First-principles data

According to r²SCAN, LaPd3Ga (space group Imma) has a ρλ product along the least favorable axis of 29.1 ×10⁻¹⁶ Ω m².

At the r²SCAN level, Gd5Ge3C (space group P63/mcm) shows an average QTAIM atomic volume of Gd of 18.9 Å3, an average QTAIM atomic volume of Ge of 32.6 Å3 and an average QTAIM atomic volume of C of 17.2 Å3.

According to r²SCAN, the 99Ru Mössbauer effect in RuRh5Pd2 (space group I4/mmm) has a Ru isomer shift relative to Ru metal of -0.04 mm/s, a Ru quadrupole coupling constant of -0.06 mm/s, a Ru-site Vzz of -0.72 ×10²¹ V/m² and an EFG asymmetry parameter η at the Ru site of 0.00.

According to r²SCAN, TiTa2Te4 (space group C2/m) has a C11 of 126 GPa, a C12 of 35.2 GPa, a C13 of 31.5 GPa, a C22 of 123 GPa, a C23 of 53.1 GPa and a C33 of 164 GPa.

According to r²SCAN, CsRb2AgF5 (space group Immm) has a site-projected magnetic moment of Ag of 0.56 Bohr magnetons.

According to r²SCAN, the 121Sb Mössbauer effect in half-Heusler GdPtSb has an antimony isomer shift referenced to InSb of 1.29 mm/s and a Sb quadrupole coupling constant of 0.00 mm/s.

According to r²SCAN, FrCuScF6 (space group Imma) has a Sc-site Vzz of 3.06 ×10²¹ V/m², an EFG asymmetry parameter η at the Sc site of 0.39, a modulus of the scandium nuclear quadrupole coupling e²Qq/h of 16.3 MHz and a highest zero-field quadrupole resonance frequency of the Sc nuclei of 3.43 MHz.

According to r2SCAN+U, Ba2SrCu3O6 (space group P4/mmm) has an average QTAIM atomic volume of Ba of 23.7 Å3, an average QTAIM atomic volume of Sr of 15.3 Å3, an average QTAIM atomic volume of Cu of 14.5 Å3 and an average QTAIM atomic volume of O of 13.1 Å3.